crystal; symmetry; theory; result
KErS2; R-3m; r²SCAN+rVV10; "n-type DOS effective mass 1.4 m_0; conduction-band effective DOS at 300 K 4e+19 cm⁻³; ΔE to next CB 2.67 eV; hole effective mass 0.83 m_0; hole density-of-states effective mass 1.6 m_0; effective density of states in the valence band at 300 K 5.3e+19 cm⁻³"
Cs2SnBr5Cl; I4mm; r²SCAN+rVV10; "n-type DOS effective mass 0.40 m_0; conduction-band effective DOS at 300 K 6.2e+18 cm⁻³; ΔE to next CB 3.98 eV; hole effective mass 1.4 m_0; hole density-of-states effective mass 2.9 m_0; effective density of states in the valence band at 300 K 1.2e+20 cm⁻³"
tetragonal CuK5O2S; P4/mmm; r²SCAN+rVV10; "mean net atomic charge of K from Bader analysis 0.79 e; mean net atomic charge of Cu from Bader analysis 0.29 e; mean net atomic charge of O from Bader analysis -1.34 e; mean net atomic charge of S from Bader analysis -1.56 e"
monoclinic Ba-Ni-Ag-Au compound Ba8NiAgAu2; P2/m; r2SCAN; "mean net atomic charge of Ba from Bader analysis 0.88 e; mean net atomic charge of Ni from Bader analysis -1.81 e; mean net atomic charge of Ag from Bader analysis -1.65 e; mean net atomic charge of Au from Bader analysis -1.80 e"
Ag6SeSCl2; P1; r2SCAN; "silver 4d occupation number per atom 9.8; VBM-referenced center of mass of the occupied Ag 4d partial DOS -3.23 eV; selenium 4p occupation number per atom 4.8; VBM-referenced center of mass of the occupied Se 4p partial DOS -2.62 eV; sulfur 3p occupation number per atom 4.9; VBM-referenced center of mass of the occupied S 3p partial DOS -3.11 eV"
trigonal CsFeCr2O8 (cesium iron chromium oxide); P-3; r²SCAN+U shifted to the HSE06 gap; "ordinary index no at 589 nm (E ⊥ c) 2.17; refractive index nc at 589 nm 2.15"
RbAtF2; R-3m; r²SCAN+SOC; bandgap (r2SCAN, SOC included) 1.34 eV
monoclinic AlAsS3; C2/m; r²SCAN+rVV10; "energy above the ground-state hull 91 meV atom⁻¹; atomization energy per atom 3.83 eV/atom; crystal density 2.84 g/cm3"
Ni5RhPt6; Immm; r2SCAN; "⟨V_Bader⟩(Ni) 9.9 Å3; ⟨V_Bader⟩(Rh) 13.6 Å3; ⟨V_Bader⟩(Pt) 16.3 Å3"
tetragonal Zr-Zn compound Zr5Zn3; P4/mmm; r2SCAN; average interband ε₂ between 800 and 2500 nm 33
orthorhombic CGaSbSc4; Cmcm; r2SCAN; "volume-normalized absorption cross section of a small nanosphere in water (400–700 nm) 14 μm²/μm³; volume-normalized absorption cross section of a small nanosphere in water (700–1350 nm) 4.7 μm²/μm³"
tetragonal BaRhSnGe (barium rhodium tin germanide); P4/nmm; r2SCAN; "color coordinate L* 76; CIELAB a* 8; b* value 5; chroma C* 9"